Calculated properties

aminated monoclinic HfO2(001), with 3.8 bridging NH2 and 3.8 bridging OH per nm², then modified (added HF: 0.9 per nm²), recoil ejection of Hf(NH3) from the surface, kick along the outward normal to the group Hf(NH3) as a whole, which has 5 Hf-O and 1 Hf-F bonds to the surface and whose Hf lies 2.72 Å below the highest atom, 1.06 nm² cell at 0 K, one trajectory after a recoil of 19.27 eV, the departing fragment being the kicked atoms with any ligands that hung on them, less any that have broken away
functional: r2SCAN molecular dynamics
remark: may be off, as the trajectory didn't conserve energy well
rise of the departing fragment at a time of 412.73 fs: 6.50 angstrom
rise of the departing fragment at a time of 442.15 fs: 7.21 angstrom